elementary reaction AlCpCl2* → AlCpCl* + Cl* at the Al/Ru-terminated (110) face of RuAl by rev-vdW-DF2 (remark: this method missed its lab check; the top lies below the separated reactants or products) → transition-state energy referenced to the vapour-phase reactant -3.19 eV
an N dangling bond (backed by two Si) near the interface of Si3N4 on the polar faces of Al0.25Ga0.75N, 2.8 Å into the amorphous Si3N4 from interface 1, the metal face, (0001), of Al0.25Ga0.75N against Si3N4 by HSE06 (remark: one site in one model; this method missed its lab check) → Fermi level position above the Al0.25Ga0.75N VBM where the stable charge state changes between 0 and -1 1.48 eV
initially bare rutile GeO2(110), after replacing 5.6 O per nm² by S, 1.07 nm² cell by r²SCAN+rVV10 (remark: a rebuilt layer, which a real surface needn't reach; sensitive to the slab's thickness) → average Bader atomic charge before the modification, for lifted surface Ge bonded to 2 of the added S 2.56 e, average Bader charge after modification on lifted surface Ge bonded to 2 added S 1.46 e
aqueous cleavage of the Si-O bond of Si(OSi(OH)3)(OH)2-OSi(OH)3 (a cluster model of SiO2) by water (helped by H3PO4), with 3 extra explicit water molecules and 1 M etchant, via an associative route by ωB97M-V/SMD//B3LYP-D4 (remark: this method missed its lab check; the change with temperature is unreliable) → Gibbs free energy barrier at 80 °C (largest rise from the reactants or any preceding minimum) 93.5 kJ/mol, lg(k/s⁻¹) per bond from Eyring theory at 80 °C and c(etchant) = 1 mol/L -1.0, Gibbs free energy barrier at 160 °C (largest rise from the reactants or any preceding minimum) 114.9 kJ/mol, lg(k/s⁻¹) per bond from Eyring theory at 160 °C and c(etchant) = 1 mol/L -0.9
rhombohedral lanthanum aluminium oxide, F-Sr pair (F(O)–Sr(La)), ground-state structure at each charge state q by HSEsol (remark: rough, as the host's stress is far from linear; the supercell may bias an open shell's anisotropy; depends on the cell's size; not checked against measurements) → biaxial strain coefficient of the formation energy ((001) plane, tensile strain positive) in charge state +1, Fermi energy at the valence-band maximum 168 meV/%, strain sensitivity of the defect formation energy under [100] uniaxial tensile stress, signed minimum over orientations (q = +1, Fermi level at VBM) -31 meV/%, formation energy change per unit tensile strain under [100] uniaxial stress, highest value over orientations, q = +1, EF at the valence band maximum 86 meV/%
the reaction (Cp)* → cyclo[CCHCHCHCH]* + H* on Al-terminated D023-ZrAl3(110) by RPBE//rev-vdW-DF2 (remark: not checked against measurements) → reaction energy with each species adsorbed separately 0.30 eV
ferroelectric orthorhombic (Pca2_1) Hf0.5Zr0.5O2(111) sandwiched between short-circuited Ir(111) electrodes, 6 cation planes thick, ordered alloy, fcc Ir strained to fit the film, abrupt single-domain model, polarization counted from cubic fluorite, with 1 O added for each outermost cation at its top interface, polarized toward the top interface by RPBE on r²SCAN+rVV10 geometries (remark: the same calculation in HSE06 missed its lab check) → electron Schottky barrier height with polarization pointing away from the interface 1.97 eV, electron SBH at the interface on the head side of the polarization vector 2.82 eV, p-type Schottky barrier with polarisation pointing away from the interface 2.16 eV, p-type Schottky barrier with polarisation pointing towards the interface 1.32 eV
substitutional Ni–Se vacancy complex, with Ni at the W site, in freestanding monolayer 2H-WSe2 by rev-vdW-DF2 → preferred charge state when the Fermi level lies at the middle of the band gap 0.00 e
ZrO2/SiO2 on a (001)-oriented silicon substrate, O atom (bonded to 2 Si at 1.65 to 1.66 Å with an angle of 144°; 6.9 Å from the defect's centre; 0.1 Å into the Si from the Si/SiO2 interface at the channel's upper face) at interstitial H (charge -1; 2.7 Å into the amorphous SiO2 from the SiO2/ZrO2 interface nearest the channel's upper face) in a stack by r²SCAN ΔSCF on HSE06 geometries (remark: atoms' shifts narrowly missed their lab check; one small model of the interface) → O 1s core-level shift relative to the same atom in the defect-free structure -0.05 eV
A-type lanthanum sesquioxide, Y-Zr pair (Y(La)–Zr(La)), charge +1, on the O site with 4 La at 2.37 to 2.45 Å, atom: Y with 7 O at 2.27 to 2.67 Å, part of the defect by r2SCAN → net Bader charge on Y in the ground state 2.20 e
reaction Pt(CH3)2(CO)2* → Pt(CH3)2(CO)* + CO* on Si-terminated PtSi(011) (axes b < a < c) precovered with 5.7 I per nm², 1.58 nm² of surface per periodic cell by harmonic transition-state theory on rev-vdW-DF2 (remark: this method missed its lab check on clean surfaces' barriers; the surface itself rearranges; the barrier may be too high, as the path starts above the reactants' lowest state; no saddle was found on the path; may be too fast, as any rise to the separated fragments isn't counted) → log₁₀ of the forward rate constant kf (s⁻¹) at 200 °C 4.9, log₁₀ of the forward rate constant kf (s⁻¹) at 300 °C 6.7, log₁₀ of the forward rate constant kf (s⁻¹) at 400 °C 8.0
(111) face of bare iridium, ordered monolayer of the phosphonic acid C18H39O3P (R-PO(OH)2 → RPO3* + H2, R = octadecyl), 4.49 molecules/nm², 2 per cell by rev-vdW-DF2 → number of gauche defects in the tails 0 per cell, average number of molecule–surface bonds 3 per molecule, average distance from the adsorbate's O to the surface Ir atoms it is bonded to 2.06 Å
cubic boron monoarsenide in F-43m, no. 216, C-Si pair (C(As)–Si(B)), charge 0, C3v symmetry, local vibrational mode: the 5th highest of 9, in a phonon gap by r2SCAN → maximum kinetic energy distribution (KED) fraction among the 3 boron atoms 1.72 Å from the defect's carbon 0.22, 2nd highest kinetic energy distribution (KED) fraction among the 3 boron atoms 1.72 Å from the defect's carbon 0.22, mode KE fraction on one B at 1.72 Å from defect C (3rd highest of 3 values) 0.19, kinetic energy distribution (KED) fraction for the Si atom in the defect 0.10, kinetic energy distribution (KED) fraction for the C atom in the defect 0.06
tetragonal copper dialuminide (CuAl2) in I4/mcm, no. 140, one extra Al atom, in a Cu site, the original Cu pushed off it by PBEsol + defect scattering theory (remark: not checked against measurements; less reliable, as a host atom has left its site) → isotropic average of the dilute-limit defect resistivity per at.% 4.68 μΩ cm per at.%
the aqueous equilibrium [Sb(HO2)(OH)5]⁻ ⇌ [Sb(O2)(OH)5]²⁻ + H⁺, ligand, in any protonation state: peroxide by ωB97M-V/SMD//B3LYP-D4 with no outer waters and a literature proton hydration energy (remark: this method missed its lab check; the method's mean absolute error on like measurements is 4.1 log units) → acid dissociation constant (pKa) at 25 °C 17.9, standard free energy of reaction (ΔG°_r, 25 °C) 102.1 kJ/mol
η2-CuAl(001) (Al/Cu-terminated, axes b < c < a) with an adlayer of P atoms, 1.23 nm² of surface per periodic cell by r²SCAN+rVV10//rev-vdW-DF2 (remark: not checked against measurements; the surface itself rearranges; may be far too high, as forms that rebuild the surface were set aside) → mean reaction energy per adsorbate for forming the adlayer from PH3(g) and H2(g), at 10.6 nm⁻² -0.56 eV, mean reaction energy per adsorbate for forming the adlayer from PH3(g) and H2(g), at 13.0 nm⁻² -0.43 eV
protonolysis reaction GeCl4(g) + CH3CH(CH3)OH(g) → GeCl3OCH(CH3)2(g) + HCl(g) by CCSD(T)//ωB97X-D3(BJ) (remark: the same calculation in ωB97M-V missed its lab check on activation energies; its basis overbinds saddles with such heavy atoms, so the barrier is probably too low) → enthalpy barrier at 298 K with respect to the free reactants on the singlet potential energy surface 60.4 kJ/mol
carbon on the oxygen site with added hydrogen near the interface of a-HfO2 on a-In2O3, 6.4 Å into the a-In2O3 from interface 1 by HSE06 (remark: one site in one model; one charge is only metastable; includes a wider rearrangement of the stack; an unsure charge correction; this method missed its lab check) → thermodynamic transition level ε(+7/+5) relative to the valence band maximum of amorphous In2O3 3.32 eV, thermodynamic transition level ε(+5/+4) relative to the valence band maximum of amorphous In2O3 6.68 eV
a free-standing (112) film of 8 cation layers cut from tetragonal (P42/nmc) ZrO2, indexed on a 3.6 × 3.6 × 5.2 Å cell, with 1 × (O replaced by NH) on each face per 37 Å² cell by r²SCAN+rVV10 (remark: not checked against measurements) → bulk-referenced out-of-plane strain between cation planes 2 and 3 (labeled from the surface, two-face average) 4.5 %, bulk-referenced out-of-plane strain between cation planes 3 and 4 (labeled from the surface, two-face average) 1.1 %, bulk-referenced out-of-plane strain between cation planes 4 and 5 (labeled from the surface, two-face average) -1.0 %
hydroxyl-terminated α-Al2O3(0001) (15.3 μ-OH/nm²), band of the skeletal bend at CH bonded to two C (mixed with the skeletal bend at C bonded to two C and Si; the 4th highest in wavenumber of 4 such; one mode per cell) at the reacting site after the step O-H* + SiPh(OMe)3 → O-SiPh(OMe)2* + MeOH, cell covering 1.4 square nanometres by PBEsol (remark: such values missed their lab check in r2SCAN+rVV10; the product may have lower forms) → band position (harmonic approximation) 383 cm-1
zinc-blende indium monophosphide, Be-P pair (Be(In)–P(In)), defect charge of +1 by r2SCAN → Bader partial charge q on one phosphorus atom lying 1.2 Å from the defect center -0.63 e, Bader partial charge q on one phosphorus atom lying 2.1 Å from the defect center 0.05 e, mean Bader charge on the 2 P atoms in the lower-valued of 2 groups at 3.0 Å from the defect centre -1.06 e, partial charge q from Bader analysis of one P atom 3.0 Å away from the defect center, the higher in signed value of 2 types there -0.55 e, Bader partial charge q on one phosphorus atom lying 3.1 Å from the defect center -0.55 e, In Bader charge (mean of 2 atoms, 3.4 Å from defect centre) 0.82 e
perovskite cell of 8 SrTiO3 units with co-substitution of 2 Sr by Bi and 2 Ti by Sc, one quasirandom cell, stress-free, Cc space group, pseudocubic axes ordered a ≤ b ≤ c, monodomain, 0 K, strain fixed by LDA (remark: the same calculation in r2SCAN+rVV10 missed its lab check; seems to include a switch that may be irreversible; the cell is polar, so this may be a frozen ferroelectric's response; omits the quantum motion that keeps real SrTiO3 non-polar) → dielectric constant along a between fields of ±1 MV/cm 260, induced dipole moment per unit volume along a at 1 MV/cm (stiffer bias polarity) 6.84 μC/cm2, energy storage density at 1 MV/cm along the a axis, in the stiffer sense 3.18 J/cm³, field-induced polarization along a at 1 MV/cm (softer sense) 38.98 μC/cm2, Wst (1 MV/cm, E ∥ a, softer sense) 2.61 J/cm³
a single Al adatom on bare rutile TiO2(110), unreacted with the surface by PBEsol (remark: the same calculation in r2SCAN+rVV10 missed its lab check; an atom lies within the surface; the intact adatom is only metastable; the program warned about an electronic state; depends on the slab's thickness) → Eb = E_slab + E_atom − E_slab+atom 5.20 eV
amorphous gallium zinc oxide with an atomic Ga:Zn ratio of 1:2, O atom (bonded to 3 Ga; 3.53 Å from the defect) at interstitial H (charge +1; as a hydroxyl; nearest metals Ga at 2.4 Å, Zn at 2.5 Å, Zn at 2.5 Å, Zn at 2.7 Å and Zn at 2.7 Å) by r2SCAN (remark: such values missed their lab check; a learned potential made the glass; includes a lasting rearrangement of the glass) → ¹⁷O quadrupole coupling C_Q (eQV_zz/h) 5.23 MHz, EFG tensor asymmetry 0.47